Compound & System & Functional & Remark & Result \\
\hline
amorphous In-Zn oxide (In:Zn = 5:1) & O atom (bonded to 3 In and 1 Zn at 2.03 to 2.22 Å), defect-free, quenched sample 1 & HSE06 on r²SCAN geometries & such values missed their lab check; a learned potential made the glass & electric quadrupole coupling constant C_Q of the O-17 nucleus 1.55 MHz \\
an O vacancy with added N near the interface of SiO2 on Si3N4 & 0.2 Å into the amorphous Si3N4 from interface 1 & HSE06 & one site in one model & spin-only total magnetic moment of the supercell, charge state -1 0.00 μB; N–Si bond length, the shortest bond of the N atom, in charge state -1 1.621 angstrom; q_IAO(N), charge state -1 -1.19 e \\
gas-phase reaction Ti(NMe2)3(NC4H8) → Ti(NMe2)3 + NC4H8 & NC4H8: pyrrolidino & a collision-limit estimate on r²SCAN-D4//PBE0-D3(BJ) & not checked against measurements & log10 of an upper bound on the high-pressure rate constant in s⁻¹ at 200 °C -15.7; log10 of an upper bound on the high-pressure rate constant in s⁻¹ at 300 °C -9.5; log10 of an upper bound on the high-pressure rate constant in s⁻¹ at 400 °C -5.2 \\
a-InGaZnO₄ & H atom (neighbours In at 1.90 Å (which has 5 O), Zn at 1.96 Å (3 O), In at 1.98 Å (4 O); nearest O at 2.60 and 2.65 Å) at an O vacancy holding two H (charge 0; as two H on metals; the missing O was bonded to 3 In and 1 Zn; nearest metals In at 1.8 Å, Zn at 2.0 Å, In at 2.2 Å, In at 2.6 Å and Ga at 3.5 Å) & LAK on r²SCAN geometries & such values missed their lab check, which had only other elements; a learned potential made the glass; includes a lasting rearrangement of the glass & NQCC C_Q for ²H 0.055 MHz; asymmetry η_Q of the quadrupole coupling tensor 0.47 \\
H₂S on fluorinated cubic bixbyite In₂O₃(111) with F_br at 3.4 nm⁻² & coverage 0.56 per nm², intact & rev-vdW-DF2//r²SCAN+rVV10 & not checked against measurements; at best metastable, as a reacted form is lower in r2SCAN+rVV10 & E_ad (negative values indicate attraction to the surface) -0.77 eV \\
hydroxylated α-cristobalite SiO₂(101) (single silanols, 4.9 OH/nm²) & C atom (in C6H16MoN3; bonded to 3 H and N; one of 2 alike) of the adsorbed product of the step O-Mo(NtBu)2(NMe2)* → O-Mo(NtBu)(NMe2)(NH)* + Me2C=CH2 (earlier: Mo(NtBu)2(NMe2)2 binds at O-H and loses NMe2 as HNMe2), coverage 0.61 per nm² & r²SCAN ΔSCF on r²SCAN+rVV10 geometries & its lab check passed, but had no case like this; the product may have lower forms & binding energy E_b of the carbon 1s level with respect to the vacuum level of the surface without adsorbates (calibrated to one measured line) 291.36 eV \\
clean Ge(001)-(2×1) under −1.5% biaxial strain & reaction SiHCl3(g) → SiHCl2* + Cl* (dissociative adsorption; the two halves go to the two atoms of one dimer) at whichever two nearby dimer atoms give the lowest path (bare Ge and bare Ge), 2.48 nm² cell & transition-state theory on r²SCAN+rVV10 & this method missed its lab check on barriers & log10 of the reaction rate per free site in s⁻¹ from the gas at 1 Torr and 300 °C 0.5; log10 of the reaction rate per free site in s⁻¹ from the gas at 1 Torr and 400 °C 0.6; log10 of the reaction rate per free site in s⁻¹ from the gas at 1 Torr and 500 °C 0.6; base-10 logarithm of the rate constant (s⁻¹) at 300 °C, with the adsorbed state as the initial state 8.5; base-10 logarithm of the rate constant (s⁻¹) at 400 °C, with the adsorbed state as the initial state 9.0; base-10 logarithm of the rate constant (s⁻¹) at 500 °C, with the adsorbed state as the initial state 9.3 \\
bare (0001) face of ruthenium & reaction Hf(OtBu)4 → Hf(OtBu)3* + OtBu* (Hf(OtBu)4 = tetrakis(tert-butoxo)hafnium) at a full inhibitor layer of butanal (bound by butanal → C4H7O* + ½ H2; 3.8 per nm²), less one molecule per cell,, 1.57 nm² cell & optB88-vdW//r²SCAN+rVV10 & not checked against measurements; an unconfirmed saddle; the inhibitors move aside, over an unknown barrier & E_TS − E(separated reactants) 0.99 eV; energy barrier with respect to the adsorbed state 2.56 eV; change in transition-state energy due to the inhibitor (inhibited − uninhibited, most favorable site on each) 2.92 eV \\
amorphous Ga-Zn-O with Ga:Zn = 2:1 & O atom (bonded to 3 Ga at 1.85 to 1.89 Å), defect-free, quenched sample 2 & LAK on r²SCAN geometries & such values missed their lab check; a learned potential made the glass & electric quadrupole coupling constant C_Q of the O-17 nucleus 5.88 MHz \\
(0001)-oriented 4H-SiC whose topmost Si atoms each carry one OH & etch step (*C)3Si(OH) + HBr(g) → (*C)3SiBr + H2O(g) (HBr replacing OH), 0.98 nm² cell & r²SCAN+rVV10 & on the hexagonally stacked one of this polytype's two terraces & newly formed Si–Br bond distance in the product state 2.27 angstrom \\
beta-Si₃N₄ & B_Si defect, charge -1, atom: Si with 4 N at 1.72 to 1.76 Å, 2.8 Å from the defect & r²SCAN ΔSCF & such values missed their lab check; the frozen core may make Si's shifts 10 to 20% too large & E_B(Si 2p) − E_B(Si 2p, perfect crystal) -0.68 eV; initial-state component of the silicon 2p XPS chemical shift, referenced to the defect-free host -0.67 eV; final-state contribution to the Si 2p core-level shift relative to the perfect crystal -0.01 eV \\
Cu(110) slab, initially bare, with Br surface coverage of 11.2 atoms per square nanometre & reaction HBr(g) → Br(surface) + 1/2 H2(g), 0.72 nm² cell & r²SCAN+rVV10 & this method missed its lab check; a rebuilt layer, which a real surface needn't reach & average reaction energy from zero to this coverage -1.23 eV \\
reaction Hf(CH3NCH2)(N(CH3)2)* → Hf(N(CH3)2)* + CH3NCH2* on Hf/N-terminated HfN(100) & - & harmonic transition-state theory on RPBE//rev-vdW-DF2 & the program warned about an electronic state; the saddle has no imaginary mode on a rigid slab & decadic logarithm of the forward rate coefficient in s⁻¹ at 200 °C -10.2; decadic logarithm of the forward rate coefficient in s⁻¹ at 300 °C -6.2; decadic logarithm of the forward rate coefficient in s⁻¹ at 400 °C -3.5; log10 of the backward rate constant in site⁻¹ s⁻¹ at 300 °C and unit coverages 5.4 \\
orthorhombic (Pca2_1) Hf₀.₅Zr₀.₅O₂(001) ferroelectric capacitor with Mo(110) electrodes at zero bias & 8 cation planes thick, ordered alloy, bcc Mo strained to fit the film, abrupt single-domain model, polarization counted from cubic fluorite, polarized from bottom to top, with one O vacancy between cation planes 4 and 5 from the bottom, on a site that is threefold in the bulk, one per 79 Å², neutral cell, planes counted from the interface that the polarization points away from & r²SCAN+rVV10 & not checked against measurements & layer-resolved out-of-plane cation–anion polar shift (cation layer 2) 0.26 angstrom; layer-resolved out-of-plane cation–anion polar shift (cation layer 3) 0.28 angstrom; layer-resolved out-of-plane cation–anion polar shift (cation layer 4) 0.28 angstrom; layer-resolved out-of-plane cation–anion polar shift (cation layer 5) 0.29 angstrom; layer-resolved out-of-plane cation–anion polar shift (cation layer 6) 0.30 angstrom; layer-resolved out-of-plane cation–anion polar shift (cation layer 7) 0.29 angstrom \\
reaction P(SH)₃(g) → P(SH)₂(g) + SH(g) & - & PBE0-D3(BJ)//ωB97X-D3(BJ) & not checked against measurements & dissociation energy at 0 K 2.57 eV \\
diamond cubic Si & S_Si defect, charge +1, spin 1/2, about C3v symmetry, nucleus: Si with 3 Si at 2.35 Å and 1 S at 2.45 Å, with the most spin, mean of 3 alike & HSE06 & the isotropic part lacks core polarization & smallest-magnitude principal value of the ²⁹Si hyperfine tensor -15.0 MHz; ²⁹Si principal hyperfine coupling constant (intermediate in magnitude) -15.0 MHz; ²⁹Si HF tensor principal value A_ii (largest in magnitude) -52.4 MHz \\